Y5BS4 (space group I4/m), (310) surface by r2SCAN → surface energy σ 0.84 J/m^2
Bi3InTe4 (space group R-3m) by r2SCAN+rVV10 → formation energy -0.25 eV per atom
orthorhombic Nd2Co2In (space group #65) by r2SCAN+DMFT at 600 K with a fixed double counting → relative resistivity variation (assumed scattering rate 1/τ → 0.1/τ) 76 %
orthorhombic Ho3GeSe2 (space group #71) by r2SCAN → bulk elastic modulus 80 GPa